Computed values

Within HSE06-D3(BJ)//r2SCAN+rVV10, bis(ethylcyclopentadienyl)ruthenium adsorbed on a full inhibitor layer of acetic acid (bound by AcOH + OH* → C2H3O2* + H2O; 0.7 per nm²) on methylated amorphous SiO2 (a model of SiOCH), with 2.8 Si-CH3 and 1.4 OH per nm² (1.45 nm² cell) (remark: not checked against measurements; one patch of a glass that a learned potential made; the slab may have a lower form) is found to have a non-dissociative adsorption energy (negative if bound) of -0.80 eV.

Within rev-vdW-DF2//r2SCAN+rVV10, TiCl4 adsorbed on a full inhibitor layer of acetic acid (bound by AcOH → C2H3O2* + ½ H2; 7.6 per nm²) on clean Ru(0001) (1.57 nm² surface unit cell) (remark: not checked against measurements; the adsorbed precursor is ionized, so this holds only at about one per cell) is found to have a non-dissociative adsorption energy (negative if bound) of -0.62 eV.

Within rev-vdW-DF2//r2SCAN+rVV10, MoOCl4 adsorbed on a-Al2O3 with 7.2 F/nm² (1.11 nm² surface unit cell) (remark: not checked against measurements; includes a rearrangement of the surface; one patch of a glass that a learned potential made; the slab has a lower form) is found to have a non-dissociative adsorption energy (negative if bound) of -1.08 eV.

MoO2Cl2 adsorbed on a full inhibitor layer of acetic acid (bound by AcOH + OH* → C2H3O2* + H2O; 5.7 per nm²) on wurtzite CoO(0001) with 5.7 bridging OH per nm² (a model of cobalt's native oxide) (1.40 nm² cell) was studied in optB88-vdW//r2SCAN+rVV10 (remark: not checked against measurements; its electronic state is in doubt; this method nearly closes the oxide's gap), where its non-dissociative adsorption energy (negative if bound) equals -0.48 eV.

Tricarbonyl(trimethylenemethane)ruthenium adsorbed on a full inhibitor layer of butylphosphonic acid (bound by BuPO3H2 + OH* → PC4H10O3* + H2O; 3.3 per nm²), less one molecule per cell, on amorphous HfO2 with 6.7 OH per nm² (1.19 nm² cell) was studied in HSE06-D3(BJ)//r2SCAN+rVV10 (remark: not checked against measurements; one patch of a glass that a learned potential made), where its non-dissociative adsorption energy (negative if bound) equals -0.86 eV.

Tetrakis(dimethylamido)hafnium adsorbed on a full inhibitor layer of benzotriazole (bound by benzotriazole + NH2* → C6H4N3* + NH3; 3.4 per nm²) on amorphous Si3N4 with 4.3×10¹⁴ cm⁻² NH2 and 4.3×10¹⁴ cm⁻² NH (1.16 nm² surface unit cell) was studied in ωB97M-V//r2SCAN+rVV10 (remark: not checked against measurements; one patch of a glass that a learned potential made; the slab has a lower form), where its non-dissociative adsorption energy (negative if bound) equals -0.85 eV.

Trimethylindium adsorbed on bare (100) face of TiN (1.16 nm² surface unit cell) was studied in rev-vdW-DF2//r2SCAN+rVV10 (remark: not checked against measurements), where its non-dissociative adsorption energy (negative if bound) equals -1.13 eV.

Within optB88-vdW//r2SCAN+rVV10, H2 adsorbed on a full inhibitor layer of ethanol (bound by EtOH + OH* → C2H5O* + H2O; 4.1 per nm²) on a-TiO2 (4.1 OH/nm²) (1.46 nm² surface unit cell) (remark: r2SCAN+rVV10 missed its lab check on layers' densities and losses; one patch of a glass that a learned potential made) is found to have a non-dissociative adsorption energy (negative if bound) of -0.11 eV.

Butylphosphonic acid adsorbed on model native oxide of Mo: a-MoO3, 4.1 OH nm⁻² (1.46 nm² surface unit cell) was studied in ωB97M-V//r2SCAN+rVV10 (remark: not checked against measurements; one patch of a glass that a learned potential made), where its non-dissociative adsorption energy (negative if bound) equals -1.63 eV.

Within optB88-vdW//r2SCAN+rVV10, Mo(CO)6 adsorbed on a full inhibitor layer of iodoethane (bound by EtI → C2H4* + I* + ½ H2; 2.7 per nm²) on clean W(110) (1.48 nm² surface unit cell) (remark: not checked against measurements) is found to have a non-dissociative adsorption energy (negative if bound) of -0.54 eV.

MoOCl4 adsorbed on a full inhibitor layer of (dimethylamino)trimethylsilane (bound by SiMe3(NMe2) → SiC5H14N* + ½ H2; 2.0 per nm²) on clean Mo(110) (1.54 nm² surface unit cell) was studied in rev-vdW-DF2//r2SCAN+rVV10 (remark: not checked against measurements; the inhibitors move aside, over an unknown barrier), where its non-dissociative adsorption energy (negative if bound) equals -2.92 eV.

Within r2SCAN+rVV10, tricarbonyl(trimethylenemethane)ruthenium adsorbed on a full inhibitor layer of 2,2,6,6-tetramethyl-3,5-heptanedione (enol) (bound by Hthd → C11H19O2* + ½ H2; 1.3 per nm²) on clean Cu(111) (1.48 nm² surface unit cell) (remark: not checked against measurements; the inhibitors move aside, over an unknown barrier) is found to have a non-dissociative adsorption energy (negative if bound) of -0.69 eV.

Tricarbonyl(trimethylenemethane)ruthenium adsorbed on a full inhibitor layer of (dimethylamino)trimethylsilane (bound by SiMe3(NMe2) + H* → SiC3H9* + C2H7N; 3.4 per nm²) on a-InGaZnO4 (6.9 OH/nm²) (1.16 nm² surface unit cell) was studied in rev-vdW-DF2//r2SCAN+rVV10 (remark: not checked against measurements; one patch of a glass that a learned potential made; the slab has a lower form), where its non-dissociative adsorption energy (negative if bound) equals -0.37 eV.